Calculated properties

Within r2SCAN molecular dynamics, the recoil ejection of Hf from the surface of rearranged form of bare monoclinic HfO2(001), then modified (added HCl: 0.9 per nm²) (kick along the outward normal to the Hf atom, which has 5 Hf-O and 1 Hf-Cl bonds to the surface and lies 1.97 Å below the highest atom, 1.06 nm² cell at 0 K, one trajectory after a recoil of 17.58 eV, the departing fragment being the kicked atoms with any ligands that hung on them, less any that have broken away) (remark: may be off, as the trajectory didn't conserve energy well) is found to have a kinetic energy associated with the fragment's normal velocity at 11.8 fs of 15.86 eV, a kinetic energy associated with the fragment's normal velocity at 25.3 fs of 13.09 eV, a kinetic energy associated with the fragment's normal velocity at 38.8 fs of 11.17 eV, a kinetic energy associated with the fragment's normal velocity at 53.8 fs of 9.93 eV, a kinetic energy associated with the fragment's normal velocity at 68.8 fs of 8.09 eV and a kinetic energy associated with the fragment's normal velocity at 88.3 fs of 4.84 eV.